Simulation summary

We ran PBEsol on rescaled r2SCAN geometries on a free-standing 0.8 nm thick (100) film of CuAl2 (space group I4/mcm) (8 atomic layers, both faces Al-terminated and cut 1.09 Å above the next Al layer, with 3.5 H atoms/nm² adsorbed in an ordered layer on the top face) (remark: not checked against measurements) and found that its E_ads per H atom (vs. ½ H2, negative = exothermic, ZPE excluded) is 0.00 eV.